DFT results

Within DFT-r2SCAN, hexagonal SnPt2Gd (P63/mmc) is found to have a real part of the dielectric function at 633 nm of -2.0 and an imaginary part of the dielectric constant at a wavelength of 633 nm of 10.